DFT results

hexagonal ordered W0.25Mo0.75Te0.5S1.5 (space group P-6m2, hexagonal) by r2SCAN+rVV10 → tellurium 5p band centre (filled states only, Fermi level at zero) -3.74 eV, 3p-projected electron count per S site in the occupied bands 4.3, sulfur 3p band centre (filled states only, Fermi level at zero) -4.71 eV